Computed values

Li3TeI (#11)
functional: r2SCAN+rVV10
distance to the next valence band: 0.00 eV

Ni2ZnAgF8 (#12)
functional: r2SCAN+U
magnetic moment: 0.00 μB per atom

Nb3P (#82)
functional: r2SCAN meta-GGA
absorption of a small sphere in water (400 to 700 nm): 11 μm²/μm³
absorption of a small sphere in water (700 to 1350 nm): 3.6 μm²/μm³

RuAsP (#31)
functional: r2SCAN meta-GGA
shear modulus: 133 GPa
Young's modulus: 321 GPa
Poisson ratio: 0.20
density: 7.30 g/cm³
hydrostatic bulk modulus: 177 GPa
universal anisotropy index: 0.45
expt.: RuAsP (loellingite, Pnnm): density = 7.41 g/cm³ (298 K)

CaMnGeO4 (Pnma)
functional: r2SCAN+U
electron mass (along c): 0.40 m_e
electron mass (along b): 0.44 m_e
electron mass (along a): 0.46 m_e

AlYO3 (#26)
functional: r2SCAN meta-GGA
field gradient Vzz (Y): 13.5 ×10²¹ V/m²
field gradient's asymmetry (Y): 0.32
field gradient Vzz (Al): -2.03 ×10²¹ V/m²
field gradient's asymmetry (Al): 0.36
quadrupole coupling size (Al): 7.18 MHz
highest NQR line (Al): 2.10 MHz

Rh3Ni2W (#65)
functional: r2SCAN meta-GGA
resistivity times mean free path along worst axis: 11.7 ×10⁻¹⁶ Ω m²
spin polarisation of current: 3 %

CrSbTe3 (#62)
functional: r2SCAN+rVV10
band centre from the valence band top (filled shells, Te 5s): -11.16 eV
electrons per atom (filled shells, Te 5p): 4.4
band centre from the valence band top (filled shells, Te 5p): -2.74 eV

La6CO5 (C2/m)
functional: r2SCAN meta-GGA
colour CIELAB (L*): 62
colour CIELAB (a*): -3
colour CIELAB (b*): 29
colour CIELAB (C*): 29

Rh3Pr2Si (#166)
functional: r2SCAN meta-GGA
resistivity times mean free path along worst axis: 16.5 ×10⁻¹⁶ Ω m²

CoRuAlGe (F-43m)
functional: r2SCAN meta-GGA
mean Bader charge (Co): -0.56 e
mean Bader charge (Ru): -1.65 e
mean Bader charge (Al): 2.08 e
mean Bader charge (Ge): 0.14 e

PdCo2Sc6 (#71)
functional: r2SCAN meta-GGA
electrons per atom (filled shells, Sc 3d): 1.9
band centre from the Fermi level (filled shells, Sc 3d): -1.49 eV
electrons per atom (filled shells, Co 3d): 8.0
band centre from the Fermi level (filled shells, Co 3d): -1.80 eV
electrons per atom (filled shells, Pd 4d): 9.3
band centre from the Fermi level (filled shells, Pd 4d): -3.66 eV

Sn2CdMgAs4 (#82)
functional: r2SCAN+rVV10
hole mass (in the ab plane): 0.47 m_e
hole mass (along c): 0.41 m_e

HfSc2Rb2S6 (#12)
functional: r2SCAN+rVV10
formation energy: -2.01 eV per atom

Ru4Sr4O11 (#6)
functional: r2SCAN meta-GGA
electrons per atom (filled shells, Ru 4d): 6.1
band centre from the Fermi level (filled shells, Ru 4d): -3.75 eV
electrons per atom (filled shells, O 2p): 5.0
band centre from the Fermi level (filled shells, O 2p): -4.57 eV

Y2CeS5 (#63)
functional: r2SCAN+rVV10 shifted to the HSE06 gap
refractive index at long wavelengths: 2.42
electronic permittivity: 5.86
refractive index at 589 nm: 2.93
birefringence at long wavelengths: 0.198
birefringence at 589 nm: 0.394
onset of direct absorption at 1 per μm: 2.06 eV